CH3O* on dmbd-precovered Ru(0001) (1.3 dmbd/nm²), 1.59 nm² cell, dmbd: 2,3-dimethylbutadiene by rev-vdW-DF2 (remark: this method missed its lab check on clean surfaces) => formation energy (against CH4(g), H2O(g) and H2(g)) 0.44 eV
triclinic Ge4SeS3 [No. 2], arsenic substitutional on selenium, an ordered alloy by DD-RSH-CAM => distance from the As atom to its nearest neighbour, Ge (charge 0) 2.50 Å, displacement of the As atom from the lattice site (charge 0) 0.11 Å, distance from the As atom to its nearest neighbour, Ge (charge -1) 2.52 Å, displacement of the As atom from the lattice site (charge -1) 0.14 Å
bare copper (110) substrate, band of the symmetric Si-C stretch of CH3 bonded to Si (one mode per cell) at the reacting site after the step SiMe3(NMe2) → SiMe3* + NMe2*, 1.1 nm² cell by PBEsol (remark: such values missed their lab check in r2SCAN+rVV10; the product may have lower forms) => harmonic wavenumber 601 cm-1
diamond cubic Si [Fd-3m], Al on Si's site next to interstitial C, net spin 0 μB at charge +1 and 1 μB at charge 0, in a metastable form at charge +1 by HISS (remark: the same atoms are lower as another defect; one charge would lose its carrier to a band; this method missed its lab check) => transition level above valence band (+1/0) -0.10 eV, transition level below conduction band (+1/0) 1.53 eV